First-principles data

Q: What does PET-OMat-S (machine-learned potential) give for Ir$_{2}$Pt$_{3}$ [R$\bar{3}$m]?
A: The heat of formation is 0.0 eV per atom.

Task: estimate the mBEEF result for Ag3TeSe4 [C2/m] (remark: doubtful: it includes the strain energy of another functional's geometry).
Answer: heat of formation 0.0 eV per atom

Task: estimate the HSE06 result for Ti2Co3Ge [P63/mmc] (remark: doubtful: it includes the strain energy of another functional's geometry).
Answer: heat of formation -0.1 eV per atom

Task: estimate the HSE06 result for Ta$_{2}$Pt$_{2}$S$_{6}$TeSe [Cm].
Answer: heat of formation -0.6 eV per atom

Q: What does MACE-MPA-0+D3(BJ) (machine-learned potential) give for Cd$_{3}$Mg$_{3}$S$_{4}$Se$_{2}$ [C2/m]?
A: The heat of formation is -1.0 eV per atom.

Task: estimate the PBEsol result for AgCdPS4 [I-4].
Answer: heat of formation -0.3 eV per atom

Q: What does HSE06 give for BaCuAs [I4$_{1}$md] (remark: doubtful: it includes the strain energy of another functional's geometry)?
A: The heat of formation is -0.9 eV per atom.

Q: What does MS1 give for V$_{7}$Sn [I4/mmm]?
A: The heat of formation is -0.1 eV per atom.

Q: What does HSE06 give for MnN2S2 [P-3m1] (remark: doubtful: it includes the strain energy of another functional's geometry)?
A: The heat of formation is -0.3 eV per atom.

Q: What does LDA give for ordered CoSi$_{1.5}$Ge$_{0.5}$ [Pn$\bar{3}$m] (remark: doubtful: it includes the strain energy of another functional's geometry)?
A: The heat of formation is -0.5 eV per atom.

Q: What does BEEF-vdW give for ordered Sr$_{0.5}$Ca$_{0.5}$Se$_{2}$ [Imma] (remark: doubtful: it includes the strain energy of another functional's geometry)?
A: The heat of formation is -1.3 eV per atom.

Q: What does r²SCAN give for Mg$_{3}$HfRh$_{8}$ [P3m1]?
A: The heat of formation is -0.4 eV per atom.

Q: What does PET-OMat-S (machine-learned potential) give for B$_{6}$NSb$_{5}$ [Pmm2]?
A: The heat of formation is 0.5 eV per atom.

Q: What does r2SCAN+rVV10 give for Sc$_{7}$Ni$_{2}$Te$_{2}$ [Imm2]?
A: The heat of formation is -0.7 eV per atom.

Q: What does MS-PBEl give for Sc$_{2}$Te$_{2}$Se [Immm]?
A: The heat of formation is -1.4 eV per atom.

Task: estimate the r²SCAN result for Cu7Sb [Fm-3m].
Answer: heat of formation 0.1 eV per atom

Q: What does PET-OMat-S (machine-learned potential) give for Sn$_{7}$Se$_{6}$Te [C2/m]?
A: The heat of formation is -0.4 eV per atom.

Q: What does r²SCAN give for Sc8AsP5Te2 [Immm]?
A: The heat of formation is -1.6 eV per atom.

Task: estimate the LDA result for Sc$_{5}$Co$_{4}$Sb [P4/mmm] (FM ordering) (remark: doubtful: it includes the strain energy of another functional's geometry).
Answer: heat of formation -0.4 eV per atom

Task: estimate the MACE-MPA-0 (machine-learned potential) result for Ti$_{3}$RuPt$_{2}$Si$_{3}$ [P3m1].
Answer: heat of formation -0.5 eV per atom

Task: estimate the rMS-RPBEl result for Hf$_{4}$Cr$_{3}$C$_{2}$N$_{5}$ [R3m] (remark: doubtful: it includes the strain energy of another functional's geometry).
Answer: heat of formation -0.9 eV per atom

Q: What does r²SCAN give for Hg$_{4}$Zn$_{3}$Se$_{2}$Te$_{5}$ [R3m]?
A: The heat of formation is -0.4 eV per atom.

Q: What does r²SCAN give for In$_{2}$Ga$_{2}$S$_{5}$Se [C2]?
A: The heat of formation is -0.6 eV per atom.

Q: What does MS-PBEl give for Hf$_{2}$TiSe$_{6}$ [C2/m] (remark: doubtful: it includes the strain energy of another functional's geometry)?
A: The heat of formation is -1.2 eV per atom.